When Cd$_{2}$SrO$_{3}$ [#71] is calculated with r²SCAN, the mean electron effective mass is 0.23 electron masses.
When TiZrHf$_{2}$S$_{4}$Se$_{4}$ [#12] is calculated with MS1, the mean electron effective mass is 0.49 electron masses.
We ran HSE06 on Li$_{3}$HF$_{2}$ [#71] and found that its mean electron effective mass is 0.82 electron masses.
We ran r²SCAN on GaInScN$_{3}$ [#156] and found that its mean electron effective mass is 0.41 electron masses.
We ran AK13 on Na2SrAsF [P4/mmm] and found that its mean electron effective mass is 0.38 electron masses.
When Cu$_{4}$Ca$_{2}$Te$_{3}$Se [#8] is calculated with HSE06, the mean electron effective mass is 0.19 electron masses.
We ran HSE06+D3(BJ) on Ca$_{4}$O$_{4}$BrCl$_{3}$ [#8] (remark: doubtful) and found that its mean electron effective mass is 1.27 electron masses.
When Zn$_{2}$Mg$_{3}$S$_{3}$Se$_{2}$ [#160] is calculated with r²SCAN+D3(BJ)-ATM, the mean electron effective mass is 0.19 electron masses.
We ran HSE06 on Zn$_{2}$SnMgTe$_{4}$ [#82] and found that its mean electron effective mass is 0.44 electron masses.
When InCs$_{2}$P [#38] is calculated with revTPSS, the mean electron effective mass is 0.81 electron masses.
We ran r²SCAN+D3(BJ)-ATM on HgZn$_{3}$Ba$_{4}$As$_{4}$ [#1] and found that its mean electron effective mass is 0.45 electron masses.
We ran PBEsol on Li$_{2}$NaP [#225] and found that its mean electron effective mass is 0.31 electron masses.
We ran PBEsol on GaAg$_{2}$BTeSe$_{3}$ [#1] and found that its mean electron effective mass is 0.10 electron masses.
We ran MVS on NaRbO [#216] and found that its mean electron effective mass is 0.38 electron masses.
When AlGa$_{3}$In$_{3}$P$_{7}$ [#160] is calculated with PBEsol, the mean electron effective mass is 0.10 electron masses.
When GaHgCdAgTe$_{4}$ [#82] is calculated with HSE06, the mean electron effective mass is 0.07 electron masses.
When ZnCdCaS$_{3}$ [#8] is calculated with r²SCAN, the mean electron effective mass is 0.26 electron masses.
When WMoNaK$_{3}$O$_{8}$ [#156] is calculated with r²SCAN (remark: doubtful), the mean electron effective mass is 5.38 electron masses.
When Pt$_{2}$Ru$_{2}$TiHf$_{3}$Sb$_{4}$ [#5] is calculated with r²SCAN, the mean electron effective mass is 1.09 electron masses.
When TiSi$_{2}$C$_{3}$ [#156] is calculated with PBEsol (remark: doubtful), the mean electron effective mass is 0.82 electron masses.
When SnSrLi$_{2}$TeSe$_{3}$ [#8] is calculated with PBEsol, the mean electron effective mass is 0.41 electron masses.
When AuSr$_{2}$P [#166] is calculated with r²SCAN, the mean electron effective mass is 0.27 electron masses.
When W$_{2}$CaSrO$_{8}$ [#82] is calculated with r²SCAN+D3(BJ) (remark: doubtful), the mean electron effective mass is 3.44 electron masses.
When K$_{5}$H$_{4}$Cl [#71] is calculated with PBEsol, the mean electron effective mass is 0.61 electron masses.